Q: What does r2SCAN give for Pd5Sn7 [I4mm]?
A: The unscreened Drude plasma energy is 3.73 eV, the minimum Drude plasma frequency over polarization directions is 3.45 eV, the lowest plasmon frequency is 12.70 eV, the −ε′/ε″ (633 nm) is 0.41, the total solar absorptance of an opaque surface is 34 % and the visible light transmittance of a 10 nm film is 21 %.

Task: estimate the r2SCAN result for Hf4Pd2In5 [#10].
Answer: unscreened Drude plasma energy 3.07 eV, minimum Drude plasma frequency over polarization directions 2.44 eV, lowest plasmon frequency 13.54 eV, total solar absorptance of an opaque surface 42 %, visible light transmittance of a 10 nm film 21 % and bandwidth of hyperbolic dispersion 0.00 eV

Q: What does r2SCAN give for Ti3PtN [Pm-3m]?
A: The unscreened Drude plasma energy is 3.60 eV, the lowest plasmon frequency is 11.75 eV, the total solar absorptance of an opaque surface is 46 %, the visible light transmittance of a 10 nm film is 22 % and the mean ε2 over 800–2500 nm (interband only, no Drude term) is 29.

Q: What does r2SCAN give for Ti3Fe2Ga [#123]?
A: The unscreened Drude plasma energy is 3.07 eV, the minimum Drude plasma frequency over polarization directions is 1.37 eV, the lowest plasmon frequency is 15.57 eV, the total solar absorptance of an opaque surface is 44 %, the visible light transmittance of a 10 nm film is 21 % and the bandwidth of hyperbolic dispersion is 0.00 eV.

Task: estimate the r2SCAN result for Nb3V2Rh [#65].
Answer: unscreened Drude plasma energy 4.05 eV, minimum Drude plasma frequency over polarization directions 3.42 eV, lowest plasmon frequency 10.73 eV, −ε′/ε″ (633 nm) 0.25, total solar absorptance of an opaque surface 33 % and visible light transmittance of a 10 nm film 16 %

Task: estimate the r2SCAN result for Th2Zn17-type Sm2Zn17.
Answer: unscreened Drude plasma energy 4.35 eV, minimum Drude plasma frequency over polarization directions 4.27 eV, lowest plasmon frequency 12.59 eV, total solar absorptance of an opaque surface 36 %, visible light transmittance of a 10 nm film 14 % and bandwidth of hyperbolic dispersion 0.00 eV

Q: What does r2SCAN give for Cs2In7Bi [#115]?
A: The unscreened Drude plasma energy is 3.50 eV, the minimum Drude plasma frequency over polarization directions is 1.33 eV, the lowest plasmon frequency is 9.22 eV, the −ε′/ε″ (633 nm) is 0.15, the total solar absorptance of an opaque surface is 43 % and the visible light transmittance of a 10 nm film is 28 %.

Task: estimate the r2SCAN result for Ca4YAu5 [P4/mmm].
Answer: unscreened Drude plasma energy 5.93 eV, minimum Drude plasma frequency over polarization directions 5.39 eV, lowest plasmon frequency 10.89 eV, −ε′/ε″ (633 nm) 1.4, total solar absorptance of an opaque surface 31 % and visible light transmittance of a 10 nm film 61 %

Q: What does r2SCAN give for SrPtAsO6 [#149]?
A: The unscreened Drude plasma energy is 0.57 eV, the minimum Drude plasma frequency over polarization directions is 0.40 eV, the lowest plasmon frequency is 1.00 eV, the transparency window width above the plasmon energy is 0.00 eV, the total solar absorptance of an opaque surface is 85 % and the visible light transmittance of a 10 nm film is 90 %.

Q: What does r2SCAN give for BaCaCuGe3 [#69]?
A: The unscreened Drude plasma energy is 1.79 eV, the minimum Drude plasma frequency over polarization directions is 1.44 eV, the lowest plasmon frequency is 12.10 eV, the total solar absorptance of an opaque surface is 57 %, the visible light transmittance of a 10 nm film is 27 % and the bandwidth of hyperbolic dispersion is 0.00 eV.

Task: estimate the r2SCAN result for La2ZnSi3 [#187].
Answer: unscreened Drude plasma energy 2.98 eV, minimum Drude plasma frequency over polarization directions 1.84 eV, lowest plasmon frequency 13.88 eV, −ε′/ε″ (633 nm) 0.03, total solar absorptance of an opaque surface 43 % and visible light transmittance of a 10 nm film 26 %

Task: estimate the r2SCAN result for Y2Ir5GaB2 [#127].
Answer: unscreened Drude plasma energy 2.21 eV, minimum Drude plasma frequency over polarization directions 1.81 eV, lowest plasmon frequency 19.62 eV, total solar absorptance of an opaque surface 49 %, visible light transmittance of a 10 nm film 21 % and bandwidth of hyperbolic dispersion 0.00 eV

Task: estimate the r2SCAN result for Y3CuSe2 [#12].
Answer: unscreened Drude plasma energy 2.21 eV, minimum Drude plasma frequency over polarization directions 1.89 eV, lowest plasmon frequency 15.13 eV, −ε′/ε″ (633 nm) 0.06, total solar absorptance of an opaque surface 54 % and visible light transmittance of a 10 nm film 56 %

Task: estimate the r2SCAN result for Ni2IrCu [#65].
Answer: unscreened Drude plasma energy 5.77 eV, minimum Drude plasma frequency over polarization directions 4.97 eV, lowest plasmon frequency 16.53 eV, −ε′/ε″ (633 nm) 0.62, total solar absorptance of an opaque surface 27 % and visible light transmittance of a 10 nm film 18 %

Q: What does r2SCAN give for BaAuO2 [#194]?
A: The unscreened Drude plasma energy is 1.96 eV, the minimum Drude plasma frequency over polarization directions is 1.13 eV, the lowest plasmon frequency is 1.15 eV, the interband absorption onset energy is 1.60 eV, the transparency window width above the plasmon energy is 0.45 eV and the total solar absorptance of an opaque surface is 78 %.

Q: What does r2SCAN give for Ba2Pd3Cu [#166]?
A: The unscreened Drude plasma energy is 3.42 eV, the minimum Drude plasma frequency over polarization directions is 3.27 eV, the lowest plasmon frequency is 8.44 eV, the total solar absorptance of an opaque surface is 51 %, the visible light transmittance of a 10 nm film is 28 % and the bandwidth of hyperbolic dispersion is 0.00 eV.

Q: What does r2SCAN give for In3Ga [#44]?
A: The unscreened Drude plasma energy is 9.32 eV, the minimum Drude plasma frequency over polarization directions is 8.75 eV, the lowest plasmon frequency is 11.47 eV, the −ε′/ε″ (633 nm) is 3.1, the total solar absorptance of an opaque surface is 9 % and the visible light transmittance of a 10 nm film is 14 %.

Task: estimate the r2SCAN+rVV10 result for La2MgCoSb [P4/mmm].
Answer: unscreened Drude plasma energy 3.15 eV, minimum Drude plasma frequency over polarization directions 2.88 eV, lowest plasmon frequency 12.92 eV, total solar absorptance of an opaque surface 51 %, visible light transmittance of a 10 nm film 28 % and bandwidth of hyperbolic dispersion 0.00 eV

Q: What does r2SCAN give for TiTaMnRu [#99]?
A: The unscreened Drude plasma energy is 3.83 eV, the minimum Drude plasma frequency over polarization directions is 3.41 eV, the lowest plasmon frequency is 15.69 eV, the total solar absorptance of an opaque surface is 44 %, the visible light transmittance of a 10 nm film is 10 % and the bandwidth of hyperbolic dispersion is 0.00 eV.

Task: estimate the r2SCAN+rVV10 result for HgSn2Bi2 [C2/m].
Answer: unscreened Drude plasma energy 7.63 eV, minimum Drude plasma frequency over polarization directions 7.12 eV, lowest plasmon frequency 12.97 eV, −ε′/ε″ (633 nm) 1.5, total solar absorptance of an opaque surface 18 % and visible light transmittance of a 10 nm film 16 %

Q: What does r2SCAN give for Ti4RhIn3 [#123]?
A: The unscreened Drude plasma energy is 2.95 eV, the minimum Drude plasma frequency over polarization directions is 1.60 eV, the lowest plasmon frequency is 13.32 eV, the total solar absorptance of an opaque surface is 45 %, the visible light transmittance of a 10 nm film is 25 % and the bandwidth of hyperbolic dispersion is 0.00 eV.

Q: What does r2SCAN+rVV10 give for LiTl3Sb2Se6 [#12]?
A: The unscreened Drude plasma energy is 2.73 eV, the minimum Drude plasma frequency over polarization directions is 2.27 eV, the lowest plasmon frequency is 14.95 eV, the total solar absorptance of an opaque surface is 54 %, the visible light transmittance of a 10 nm film is 22 % and the bandwidth of hyperbolic dispersion is 0.00 eV.

Q: What does r2SCAN give for TiRh4Zn2Sn [P4/mmm]?
A: The unscreened Drude plasma energy is 3.75 eV, the minimum Drude plasma frequency over polarization directions is 3.55 eV, the lowest plasmon frequency is 13.48 eV, the total solar absorptance of an opaque surface is 48 %, the visible light transmittance of a 10 nm film is 17 % and the bandwidth of hyperbolic dispersion is 0.00 eV.

Q: What does r2SCAN give for Tb3Zn11 [#71]?
A: The unscreened Drude plasma energy is 4.13 eV, the minimum Drude plasma frequency over polarization directions is 3.43 eV, the lowest plasmon frequency is 13.40 eV, the −ε′/ε″ (633 nm) is 0.42, the total solar absorptance of an opaque surface is 37 % and the visible light transmittance of a 10 nm film is 23 %.